Calculated properties

| Compound | Functional | Breaking C-H bond distance at the TS [Å] | Hydrogen-oxygen distance in the activated complex (bond being formed) [Å] | Magnitude of the imaginary frequency at the transition state in the rigid-slab approximation [1/cm] | net Bader charge on the adsorbate in the activated complex [e] | ΔE_ZPE‡ for the forward reaction [eV] |
|---|---|---|---|---|---|---|
| CH₃C(O)₂CHC(CH)O + O → CH₃C(O)₂CHC(C)O + OH reaction with all species adsorbed on Ir(100) | rev-vdW-DF2 | 1.40 | 1.27 | 1570 | -2.01 | -0.13 |